compound & space group & case & theory & result \\
\hline
CSi9 & No. 82 & strained +3% in shear between [100] and [001] & PET-MAD-S 1.6 (machine-learned potential) & E(ε) − E(0) 4.345 meV per atom; shear stress σs 2.602 GPa \\
rutile VO2 & P42/mnm & spins alternating (101) planes & PBEsol & DOS near EF (about ±0.4 eV) 0.750 states/eV per atom; maximum local spin moment 0.000 Bohr magnetons; total energy referenced to the ferromagnetically initialised calculation 43.91 meV per V atom \\
AlCoFeNi & No. 99 & strained +1.5% in shear between [100] and [001] & PBEsol & DOS near EF (about ±0.2 eV) 0.917 states/eV per atom; average band velocity magnitude at EF 2.298 10⁵ m/s; spin polarization P close to the Fermi level -59.79 %; maximum local spin moment 2.750 Bohr magnetons; E(ε) − E(0) 0.995 meV per atom; shear stress σs 1.885 GPa \\
As2In4NP & No. 82 & - & MACE-MPA-0+D3(BJ) (machine-learned potential) & E_form -0.10 eV/atom \\